Simulation summary

Q: What does r2SCAN give for BaNi2Bi2 in I4/mmm?
A: The imaginary dielectric function ε2 (interband only) at 0.5 eV is 12, the imaginary dielectric function ε2 (interband only) at 0.75 eV is 25, the imaginary dielectric function ε2 (interband only) at 1 eV is 41, the imaginary dielectric function ε2 (interband only) at 1.25 eV is 20, the imaginary dielectric function ε2 (interband only) at 1.5 eV is 13 and the imaginary dielectric function ε2 (interband only) at 2 eV is 10.

Q: What does r2SCAN give for NbRh3Al2 in P4/mmm?
A: The imaginary dielectric function ε2 (interband only) at 0.5 eV is 22, the imaginary dielectric function ε2 (interband only) at 0.75 eV is 21, the imaginary dielectric function ε2 (interband only) at 1 eV is 22, the imaginary dielectric function ε2 (interband only) at 1.25 eV is 25, the imaginary dielectric function ε2 (interband only) at 1.5 eV is 25 and the imaginary dielectric function ε2 (interband only) at 2 eV is 22.

Task: estimate the r2SCAN result for La4Ni2Zn3 in C2/m.
Answer: imaginary dielectric function ε2 (interband only) at 3 eV 10 and imaginary dielectric function ε2 (interband only) at 5 eV 5.4

Task: estimate the r²SCAN+rVV10 result for CuHTe in P-1.
Answer: imaginary dielectric function ε2 (interband only) at 3 eV 2.5 and imaginary dielectric function ε2 (interband only) at 5 eV 11

Q: What does r2SCAN give for Y2Au2Al in P4/mbm?
A: The imaginary dielectric function ε2 (interband only) at 0.5 eV is 69, the imaginary dielectric function ε2 (interband only) at 0.75 eV is 46, the imaginary dielectric function ε2 (interband only) at 1 eV is 37, the imaginary dielectric function ε2 (interband only) at 1.25 eV is 28, the imaginary dielectric function ε2 (interband only) at 1.5 eV is 22 and the imaginary dielectric function ε2 (interband only) at 2 eV is 11.

Task: estimate the r2SCAN result for LaSc2S3 in P-3m1.
Answer: imaginary dielectric function ε2 (interband only) at 0.5 eV 47, imaginary dielectric function ε2 (interband only) at 0.75 eV 12, imaginary dielectric function ε2 (interband only) at 1 eV 5.2, imaginary dielectric function ε2 (interband only) at 1.25 eV 3.4, imaginary dielectric function ε2 (interband only) at 1.5 eV 2.3 and imaginary dielectric function ε2 (interband only) at 2 eV 1.5

Task: estimate the r2SCAN result for Hf6IrBi2 in P-62m.
Answer: imaginary dielectric function ε2 (interband only) at 0.5 eV 42, imaginary dielectric function ε2 (interband only) at 0.75 eV 35, imaginary dielectric function ε2 (interband only) at 1 eV 27, imaginary dielectric function ε2 (interband only) at 1.25 eV 26, imaginary dielectric function ε2 (interband only) at 1.5 eV 27 and imaginary dielectric function ε2 (interband only) at 2 eV 24

Task: estimate the r2SCAN result for VMnRu2 in Fm-3m.
Answer: imaginary dielectric function ε2 (interband only) at 3 eV 27 and imaginary dielectric function ε2 (interband only) at 5 eV 12